DFT results

* AgIn2Bi (P4/mmm): GGA-PBE (remark: doubtful) DOS within ~0.2 eV of EF 0.444 states/eV per atom, mean Fermi velocity ⟨vF⟩ 9.409 10⁵ m/s
* BaSrTi2Se6 (P4/mmm), at 2 GPa: r²SCAN (remark: doubtful) DOS within ~0.2 eV of EF 0.268 states/eV per atom